Computed values

r2SCAN-D4//ωB97X-D3(BJ) run on gas-phase ion-pair formation e⁻ + AlMe3(NMe3) → AlMe3⁻ + NMe3⁺ + e⁻ (remark: not checked against measurements) finished: Eth (thermochemical, 0 K) = 8.57 eV
CCSD(T)//ωB97X-D3(BJ) run on gas-phase dissociative electron attachment e⁻ + GaH2(NEt2) → GaH(NEt2) + H⁻ (remark: not checked against measurements) finished: Eth (thermochemical, 0 K) = 2.78 eV
ωB97M-V//ωB97X-D3(BJ) run on gas-phase dissociative ionization e⁻ + Si(O)MeCl → Si(O)Me⁺ + Cl + 2 e⁻ (remark: not checked against measurements) finished: Eth (thermochemical, 0 K) = 12.70 eV
PBE0-D3(BJ)//ωB97X-D3(BJ) run on gas-phase dissociative ionization e⁻ + C6F14 → n-C4F9⁺ + C2F5 + 2 e⁻, parent molecule: perfluorohexane finished: Eth (thermochemical, 0 K) = 12.34 eV
CCSD(T)//ωB97X-D3(BJ) run on ionizing electron–Pd(OH)2 collision in the gas phase that yields the Pd(OH) cation, a neutral OH fragment and 2 free electrons (remark: not checked against measurements) finished: Eth (thermochemical, 0 K) = 11.51 eV
PBE0-D3(BJ)//ωB97X-D3(BJ) run on dissociative attachment process e + CF3CF=CHF → F⁻ + CF3CCHF in the gas phase, parent molecule: (Z)-1,2,3,3,3-pentafluoropropene (remark: not checked against measurements) finished: Eth (thermochemical, 0 K) = 1.90 eV
ωB97M-V//ωB97X-D3(BJ) run on the gas-phase dissociative electron attachment e⁻ + ZnH(CF3) → ZnH + CF3⁻ (remark: not checked against measurements) finished: Eth (thermochemical, 0 K) = 1.38 eV
r2SCAN-D4//ωB97X-D3(BJ) run on H-atom loss on electron ionization of gaseous ZnHI (products: ZnI⁺ + H + 2 e⁻) (remark: not checked against measurements) finished: Eth (thermochemical, 0 K) = 11.69 eV
CCSD(T)//ωB97X-D3(BJ) run on the gas-phase dissociative electron attachment e⁻ + CH3F → CH3 + F⁻ (remark: not checked against measurements) finished: Eth (thermochemical, 0 K) = 1.33 eV
r2SCAN-D4//ωB97X-D3(BJ) run on gas-phase dissociative electron attachment e⁻ + MoO2Cl(OMe) → MoOCl(OMe)⁻ + O (remark: not checked against measurements) finished: Eth (thermochemical, 0 K) = 5.30 eV
ωB97M-V//ωB97X-D3(BJ) run on dissociative attachment process e + WF(NH2) → F⁻ + W(NH2) in the gas phase (remark: not checked against measurements; a ground state's spin is unsure) finished: Eth (thermochemical, 0 K) = 2.80 eV
r2SCAN-D4//ωB97X-D3(BJ) run on the gas-phase dissociative electron attachment e⁻ + SiHMeCl → SiMeCl⁻ + H (remark: not checked against measurements) finished: Eth (thermochemical, 0 K) = 1.64 eV
PBE0-D3(BJ)//ωB97X-D3(BJ) run on the gas-phase ion-pair formation e⁻ + tBu-dad → (CH3)3CNCH⁺ + (CH3)3CNCH⁻ + e⁻, parent molecule: 1,4-di-tert-butyl-1,4-diazabutadiene (remark: not checked against measurements) finished: Eth (thermochemical, 0 K) = 9.37 eV
PBE0-D3(BJ)//ωB97X-D3(BJ) run on the gas-phase ion-pair formation e⁻ + GaCl2(NHtBu) → GaCl(NHtBu)⁺ + Cl⁻ + e⁻ (remark: not checked against measurements) finished: Eth (thermochemical, 0 K) = 7.66 eV
ωB97M-V//ωB97X-D3(BJ) run on gas-phase dissociative electron attachment e⁻ + AlF3(PMe3) → AlF3⁻ + PMe3 (remark: not checked against measurements) finished: Eth (thermochemical, 0 K) = 0.64 eV
CCSD(T)//ωB97X-D3(BJ) run on gas-phase dissociative electron attachment e⁻ + ZrCl(OMe) → Zr(OMe) + Cl⁻ (remark: not checked against measurements; a ground state's spin is unsure) finished: Eth (thermochemical, 0 K) = 1.46 eV
r2SCAN-D4//ωB97X-D3(BJ) run on gas-phase ion-pair formation e⁻ + GaH(OiPr) → GaH⁻ + OiPr⁺ (rearranged) + e⁻ (remark: not checked against measurements) finished: Eth (thermochemical, 0 K) = 7.87 eV
CCSD(T)//ωB97X-D3(BJ) run on gas-phase dissociative electron attachment e⁻ + AlMe3(C2H4) → AlMe2(C2H4)⁻ + CH3 (remark: not checked against measurements) finished: Eth (thermochemical, 0 K) = 1.37 eV
CCSD(T)//ωB97X-D3(BJ) run on dissociative attachment process e + GeFCl2 → F⁻ + GeCl2 in the gas phase (remark: not checked against measurements) finished: Eth (thermochemical, 0 K) = -0.17 eV
CCSD(T)//ωB97X-D3(BJ) run on gas-phase reaction e + WS → S⁺ + W + 2e (remark: not checked against measurements; some of this molecule's thresholds have a large triples correction; includes a large, rough spin-orbit shift; a ground state's spin is unsure) finished: Eth (thermochemical, 0 K) = 15.39 eV
PBE0-D3(BJ)//ωB97X-D3(BJ) run on dissociative electron ionisation of an isolated WH2F3 molecule giving neutral WH2F2, F⁺ and 2 outgoing electrons (remark: not checked against measurements; a ground state's spin is unsure) finished: Eth (thermochemical, 0 K) = 22.11 eV
ωB97M-V//ωB97X-D3(BJ) run on dipolar dissociation (DD) channel e⁻ + Zn(NH2)2 → [NH2]⁻ + [Zn(NH2)]⁺ + e⁻ (gas phase) (remark: not checked against measurements) finished: Eth (thermochemical, 0 K) = 10.95 eV
CCSD(T)//ωB97X-D3(BJ) run on H-atom loss on electron ionization of gaseous InH2I (products: InHI⁺ + H + 2 e⁻) (remark: not checked against measurements) finished: Eth (thermochemical, 0 K) = 9.93 eV
PBE0-D3(BJ)//ωB97X-D3(BJ) run on gas-phase dissociative electron attachment e⁻ + Hhfac → CF3C(OH)CC(O)CF3⁻ + H, parent molecule: hexafluoroacetylacetone (enol) (remark: not checked against measurements) finished: Eth (thermochemical, 0 K) = 1.75 eV